First-principles data

Q: What does r2SCAN meta-GGA give for w-AlN:Nd with Nd at 25% of cation sites (no applied stress, one SQS realization with cell contents Al₃₆Nd₁₂N₄₈, uniformly poled (one domain)) (remark: the same calculation in r2SCAN+rVV10 missed its lab check)?
A: The piezoelectric constant d33 is 7.9 pm/V, the piezoelectric constant d31 is -3.9 pm/V, the piezoelectric constant d15 is -7.0 pm/V and the piezoelectric constant d33,f of a clamped film (along c) is 4.92 pm/V.

Task: estimate the r2SCAN+rVV10 result for a free-standing (001) slab of monoclinic (P21/c) Hf₀.₅Zr₀.₅O₂ with 8 cation layers (Hf and Zr planes interleaved one by one, at the film's relaxed in-plane lattice constants, as-cut reference areas, both faces bare) (remark: not checked against measurements).
Answer: effective coordination number in cation layer 1 (counted from the face with the higher vacuum level) 4.9, effective coordination number in cation layer 2 (counted from the face with the higher vacuum level) 6.2, effective coordination number in cation layer 3 (counted from the face with the higher vacuum level) 6.5, effective coordination number in cation layer 4 (counted from the face with the higher vacuum level) 6.6, effective coordination number in cation layer 5 (counted from the face with the higher vacuum level) 6.6 and effective coordination number in cation layer 6 (counted from the face with the higher vacuum level) 6.5

Task: estimate the r2SCAN+rVV10 result for a silicon-for-germanium substitution in cristobalite-like GeSe₂ (I4̄2d) (remark: this charge state isn't settled).
Answer: distance from the Si atom to its nearest neighbour, Se (charge -2) 2.24 Å and displacement of the Si atom from the lattice site (charge -2) 0.16 Å

Q: What does r2SCAN meta-GGA give for Cl on O's site in amorphous In-Zn oxide (In:Zn = 1:2) (mean over sites, Fermi level at the conduction band minimum, against ½Cl2 and ½O2) (remark: a learned potential made the glass; not checked against measurements)?
A: The formation energy (charge +1) is 0.93 eV.

Q: What does DFT (PBEsol) give for one adsorbed Ni atom on the bare (101̄0) surface of AlN (no reaction with the surface) (remark: the same calculation in r2SCAN+rVV10 missed its lab check)?
A: The binding energy against the free atom (positive if bound) is 3.34 eV.

Task: estimate the PBEsol on r2SCAN+rVV10 geometries result for a shorted capacitor of tetragonal (P4mm) KNbO3 (001) between Pd(001) electrodes (17 cation planes thick, ending in NbO2, fcc Pd strained to fit the film, abrupt single-domain model) (remark: the same calculation in HSE06 missed its lab check; sensitive to the k-mesh; carriers spilled into the film in r2SCAN+rVV10, so barriers and fields reflect a pinned band edge, not the interface).
Answer: electron barrier (interface that the polarization points away from) -0.11 eV, electron barrier (interface that the polarization points toward) -0.45 eV, hole barrier (interface that the polarization points away from) 1.66 eV and hole barrier (interface that the polarization points toward) 2.00 eV

Q: What does r2SCAN+rVV10 give for a polar tetragonal (P4mm) PbTiO₃(001) slab between the (001) faces of two short-circuited platinum electrodes (17 cation planes thick, ending in PbO, fcc Pt strained to fit the film, single domain, with Ba in place of all the outermost cations at its top interface, polarized toward the top interface) (remark: not checked against measurements; carriers spilled into the film in r2SCAN+rVV10, so barriers and fields reflect a pinned band edge, not the interface)?
A: The out-of-plane polarization in the film's middle as a share of the bulk's is 78 %.

Q: What does RPBE//rev-vdW-DF2 give for splitting of RuH(PF₂)(PF₃)₂* into co-products RuH(PF₂)(PF₃)* and PF₃* on the (0001) face of ruthenium (remark: this method puts whole depositions too far uphill)?
A: The reaction energy (each species adsorbed separately) is -0.01 eV.

Q: What does transition-state theory on RPBE//r2SCAN+rVV10 give for the etch step (*Si)2(*SiH)SiH + HCl(g) → (*Si)2SiHCl + *SiH2 (HCl breaking the Si-Si dimer bond) on Si(100)-(2×1), with one H on each dimer atom (1.18 nm² cell) (remark: r2SCAN+rVV10 missed its lab check on barriers)?
A: The log10 of the rate of crossing the barrier in s⁻¹ (from the gas at 1 Torr, per free site, 25 °C) is -23.7, the log10 of the rate of crossing the barrier in s⁻¹ (from the gas at 1 Torr, per free site, 250 °C) is -12.2 and the log10 of the rate of crossing the barrier in s⁻¹ (from the gas at 1 Torr, per free site, 600 °C) is -5.9.

Q: What does DFT (PBEsol) give for Pb₂Pt (I4/mcm) (cell and coordinates from the r²SCAN meta-GGA)?
A: The mean Fermi velocity is 7.44 ×10⁵ m/s.

Q: What does HSE06 hybrid DFT give for a gallium-for-titanium substitution in rutile (TiO₂) (charge +1, spin 1, about Cs symmetry, nucleus: O with 3 Ti at 1.92 to 2.02 Å, 2.75 Å from the atom with the most spin, mean of 4 alike)?
A: The net p spin on the atom (in its PAW sphere) is 0.018 electrons.

Task: estimate the HSE06 (partly with r2SCAN force constants) + T-matrix and Boltzmann transport result for a phosphorus-for-aluminum substitution in α-Al₂O₃ (charge state -2, off-center P, free-carrier scattering neglected, defect concentration 1×10²⁰ cm⁻³) (remark: the same calculation in r2SCAN missed its lab check on dopants that give free carriers; the defect's scattering is probably a little low).
Answer: lattice thermal conductivity at 300 K (perpendicular to c) 24.9 W/(m K) and lattice thermal conductivity at 300 K (along c) 25.5 W/(m K)

Task: estimate the HISS result for a silicon self-interstitial in α-quartz SiO₂ (P3₂21) (μ_tot(q = +2) = 0 μB, μ_tot(q = +1) = 1 μB, q = +1 in a metastable atomic configuration) (remark: such values missed their lab check).
Answer: relaxation energy (charge +2, from the geometry of charge +1) 1.41 eV and relaxation energy (charge +1, from the geometry of charge +2) 2.07 eV

Q: What does scalar-relativistic MP2 give for an isolated pair of neutral Rb and Y atoms (lowest electronic state found, spin-unrestricted) (remark: unlike r2SCAN's)?
A: The net number of unpaired spins (0.3 Å apart) is 2, the net number of unpaired spins (0.9 Å apart) is 0.00, the net number of unpaired spins (1.2 Å apart) is 2, the net number of unpaired spins (1.3 Å apart) is 2, the net number of unpaired spins (1.4 Å apart) is 2 and the net number of unpaired spins (1.5 Å apart) is 2.

Task: estimate the optB88-vdW//rev-vdW-DF2 result for scission of SiCl₃F* into SiCl₂F* and Cl* on the (100) face of the δ phase of Ni₂Si terminated by Ni (axes b < a < c) (remark: not checked against measurements).
Answer: reaction energy (each species adsorbed separately) -1.03 eV

Q: What does r2SCAN+rVV10 give for a wurtzite ZnO(0001) surface, pre-fluorinated with 5.6 bridging F per nm², onto which 7.4 HF per nm² have been adsorbed (surface unit cell of 1.08 nm²) (remark: a rebuilt layer, which a real surface needn't reach; the polar slab has an unscreened field)?
A: The shift of the vacuum level from the unmodified surface (against the potential deep in the slab) is -0.29 eV.

Q: What does r2SCAN meta-GGA give for an O atom (bonded to 3 In and 1 Zn; 3.21 Å from the defect) at an O vacancy holding one H (charge +1; as H on metal; the missing O was bonded to 3 In and 1 Zn; nearest metals Zn at 1.9 Å, In at 2.2 Å, In at 2.4 Å, In at 2.6 Å and In at 3.5 Å) in amorphous indium gallium zinc oxide with an atomic ratio of In:Ga:Zn = 2:1:1 (remark: such values missed their lab check; a learned potential made the glass; the sign means little, as η is near 1)?
A: The quadrupole coupling C_Q of ¹⁷O is -2.41 MHz and the field-gradient asymmetry η is 0.99.

Task: estimate the LAK result for Re₂Hf (P6₃/mmc) (cell and coordinates from the r²SCAN meta-GGA).
Answer: ballistic conductance per area (across the (0001) plane) 0.642 ×10¹⁵ S/m², ballistic conductance per area (across the (10-10) plane) 0.567 ×10¹⁵ S/m², ballistic conductance per area (across the (11-20) plane) 0.578 ×10¹⁵ S/m² and ballistic conductance per area (across the (10-11) plane) 0.607 ×10¹⁵ S/m²

Task: estimate the r2SCAN ΔSCF result for an O atom (neighbours Ga at 1.84 Å (which has 4 O), In at 2.09 Å (6 O), In at 2.13 Å (5 O); 2.52 Å from the defect) at an O vacancy holding one H (charge +1; as H on metal; the missing O was bonded to 1 In and 2 Ga; nearest metals Ga at 1.7 Å, In at 2.2 Å, Ga at 2.4 Å, Ga at 2.7 Å and Ga at 3.5 Å) in non-crystalline In-Ga oxide of metal composition In:Ga = 3:1 (remark: not checked against measurements; a learned potential made the glass; without the cell's charged background, about 0.2 eV higher per unit of positive charge).
Answer: core-level O 1s binding-energy shift (relative to its element's mean in the defect-free film) -0.53 eV

Q: What does HSE06 hybrid DFT give for As on N's site in free-standing monolayer h-BN (remark: the conduction band edge is a weakly bound state; such values missed their lab check)?
A: The transition level below conduction band (+1/0) is 6.28 eV and the transition level below conduction band (0/-1) is -0.16 eV.

Task: estimate the HSE06 ΔSCF on r2SCAN+rVV10 geometries result for a C atom (in C4H12HfO4; bonded to 3 H and O; C-O 1.39 Å; one of 3 alike) of reacted Hf(OMe)4 (turned into C4H12FHfO4 (with F from the slab, on Si)) on β-Si3N4(0001) with 6.0 F and 6.0 NH per nm² (areal coverage of 0.67 per square nanometer) (remark: its lab check passed, but had no case like this; other products may be lower).
Answer: core-level C 1s binding energy (from the vacuum level of the adsorbate-free surface, calibrated to one measured line) 291.39 eV

Q: What does CCSD(T)//ωB97X-D3(BJ) give for the reaction SbH₂Cl(g) + e⁻ → SbH₂⁻(g) + Cl(g) (remark: not checked against measurements)?
A: The thermochemical threshold energy at 0 K is 1.84 eV.

Q: What does transition-state theory on HSE06-D3(BJ)//r2SCAN+rVV10 give for the reaction NH3(g) → NH2* + H* (dissociative adsorption; NH2 goes to the Ga atom and H to the N atom) at two bonded surface atoms (bare Ga and bare N) on GaN(112̄0) surface without adsorbates (surface cell area 1.14 nm²) (remark: r2SCAN+rVV10 missed its lab check on barriers)?
A: The log10 of the rate of crossing the barrier in s⁻¹ (from the gas at 1 Torr, per free site, 700 °C) is 4.3, the log10 of the rate of crossing the barrier in s⁻¹ (from the gas at 1 Torr, per free site, 900 °C) is 4.0, the log10 of the rate of crossing the barrier in s⁻¹ (from the gas at 1 Torr, per free site, 1100 °C) is 3.9, the log10 of the rate constant of crossing the barrier in s⁻¹ (from the adsorbed state, 700 °C) is 6.7, the log10 of the rate constant of crossing the barrier in s⁻¹ (from the adsorbed state, 900 °C) is 7.9 and the log10 of the rate constant of crossing the barrier in s⁻¹ (from the adsorbed state, 1100 °C) is 8.7.

Q: What does LC-ωPBE-D3(BJ)/SMD//B3LYP-D4 with no outer waters give for the aqueous conversion of [Ru(C6H6NO6)(H2O)2] (octahedral, doublet, ligand bound by 1 amine N and 3 carboxyl O) to [Ru(C6H7NO6)(OH)(H2O)2] (octahedral, doublet, ligand bound by 1 amine N and 2 carboxyl O, protonated at carboxyl O) (balanced by liquid water; ligand, in any protonation state: nitrilotriacetate) (remark: not checked against measurements)?
A: The standard Gibbs energy change at 25 °C is 27.6 kJ/mol.

Task: estimate the HSE06 on r2SCAN geometries result for an In atom (neighbours O at 2.05, 2.12, 2.19, 2.22, 2.26 and 2.35 Å; nearest metal Zn at 3.02 Å; 4.73 Å from the defect) at an O vacancy (charge +1; the missing O was bonded to 2 In and 2 Zn; nearest metals Zn at 1.9 Å, In at 2.0 Å, In at 2.5 Å, Zn at 3.0 Å and Ga at 3.4 Å) in amorphous indium gallium zinc oxide with an atomic ratio of In:Ga:Zn = 1:1:2 (remark: a learned potential made the glass; this form is never the stable one in HSE06).
Answer: net s spin on the atom (in its PAW sphere) 0.003 electrons, net p spin on the atom (in its PAW sphere) 0.002 electrons and net d spin on the atom (in its PAW sphere) 0.001 electrons

Q: What does DLPNO-CCSD(T)/CBS//B3LYP-D4 plus ωB97M-V/SMD solvation give for the reaction in which H₂O₂ oxidizes the Si-Si bond of the silicon model cluster SiH(SiH₃)₂-SiH₃ in water (1 M etchant, +3 explicit H2O, multi-step oxidation) (remark: this method missed its lab check; in ωB97M-V/SMD it lies below a neighboring minimum, so is no barrier from that side)?
A: The Gibbs energy of the first transition state relative to the separated reactants (Si-O forms and 2 H transfers, 25 °C) is 117.1 kJ/mol.

Task: estimate the LAK on r2SCAN geometries result for an In atom (neighbours O at 2.02, 2.08, 2.10 and 2.12 Å; nearest metal Zn at 2.88 Å; 2.63 Å from the defect) at an O vacancy (charge +1; the missing O was bonded to 1 In and 3 Zn; nearest metals Zn at 1.9 Å, Zn at 1.9 Å, Zn at 2.5 Å, In at 2.6 Å and In at 3.3 Å) in amorphous In-Zn oxide (In:Zn = 1:3) (remark: not checked against measurements; a learned potential made the glass; it may ionize in a larger cell; the isotropic part lacks core polarization; this form is never the stable one in HSE06).
Answer: isotropic ¹¹⁵In hyperfine coupling 54.0 MHz, principal ¹¹⁵In hyperfine value (smallest in size) 53.0 MHz, principal ¹¹⁵In hyperfine value (middle in size) 53.0 MHz and principal ¹¹⁵In hyperfine value (largest in size) 56.0 MHz

Q: What does RPBE ΔSCF on r2SCAN+rVV10 geometries give for a Cl atom (in Cl4Mo; bonded to Mo, and to Al of the surface) of reacted MoCl5 (split into Cl4Mo (on Al and Ru) and Cl (on Al and Ru)) on clean RuAl(110) surface (areal coverage of 1.00 per square nanometer) (remark: its lab check passed, but had no case like this; other products may be lower)?
A: The core-level Cl 2p3/2 binding energy (from the Fermi level, calibrated to one measured line) is 198.65 eV.

Task: estimate the RPBE + defect scattering theory result for interstitial Cl in LaSi2 (I41/amd) (remark: not checked against measurements).
Answer: residual resistivity in the dilute limit (averaged over directions) 22.5 μΩ cm per at.%

Task: estimate the r2SCAN+rVV10 result for ZrO₂ in the tetragonal P42/nmc phase with 6.25% titanium substitution on the cation sublattice (epitaxially strained to the (111) plane of the polar phase at +2% biaxial strain, in its own lowest-energy orientation, single Zr₃₀Ti₂O₆₄ SQS) (remark: the tetragonal cell is distorted, and is tetragonal only on average).
Answer: mean Born effective charge of Ti 5.23 e, mean Born effective charge of Zr 5.41 e and mean Born effective charge of O -2.70 e

Task: estimate the transition-state theory with Eckart tunneling on PBE0-D3(BJ)//ωB97X-D3(BJ) result for the addition MoO₂I₂(g) + HI(g) → MoO(OH)I₃(g) (remark: not checked against measurements; part of the path wasn't followed, so the barrier may be higher; may be far slower at low pressure).
Answer: log10 of the rate constant in cm³ molecule⁻¹ s⁻¹ (100 °C, high-pressure limit) -19.6, log10 of the rate constant in cm³ molecule⁻¹ s⁻¹ (200 °C, high-pressure limit) -18.4, log10 of the rate constant in cm³ molecule⁻¹ s⁻¹ (300 °C, high-pressure limit) -17.6 and log10 of the rate constant in cm³ molecule⁻¹ s⁻¹ (400 °C, high-pressure limit) -17.0

Q: What does transition-state theory on optB88-vdW//r2SCAN+rVV10 give for the reaction CoCp2 → Co(C5H5)* + C5H5* (CoCp2 = bis(cyclopentadienyl)cobalt) on bare Co(0001) (0.84 nm² cell, gas at 10 Pa) (remark: r2SCAN+rVV10 missed its lab check on sticking probabilities; from a constrained structure, not a true saddle; with estimated vibrations)?
A: The log10 of the reverse rate constant in s⁻¹ (250 °C) is -6.9 and the log10 of the reaction probability per collision (250 °C) is 0.0.